{"compound": "β-Si3N4", "space_group": "No. 176", "system": "relaxed from P63", "method": "SevenNet-l3i5 (machine-learned potential)", "shear modulus (Hill average) [GPa]": 114.7, "Young's modulus (Hill average) [GPa]": 294.6, "elastic constant C11 [GPa]": 385.4, "elastic constant C12 [GPa]": 179.0, "elastic constant C13 [GPa]": 105.4, "elastic constant C33 [GPa]": 499.2, "observed": "shear modulus 123 GPa (β), Young's modulus 320 GPa (ceramic, 298 K, hot-pressed, density 3.12 g/cm3), C11 438 GPa (β, gas-pressure sintered polycrystal, single-crystal constants derived from X-ray elastic constants via Kröner model, X-ray diffraction), C12 195 GPa (β, single crystal), C13 120 GPa (β, whiskers), C33 600 GPa (β)"}
{"compound": "Ag2 Br4 Pd1", "space_group": "No. 123", "method": "PET-OMat-S (machine-learned potential)", "energy of formation [eV per atom]": -0.36}
{"compound": "O6 Pb2 Sn1 Ti1", "space_group": "No. 99", "method": "vdW-DF-cx", "hole mass (harmonic mean over directions) [m_e]": 0.677}
{"compound": "beta-MoGe2", "space_group": "No. 139", "system": "(001) plane strained biaxially by -0.5%", "method": "CHGNet 0.3.0 (machine-learned potential)", "lowest optical phonon at the zone centre (negative if imaginary) [cm⁻¹]": -49.61}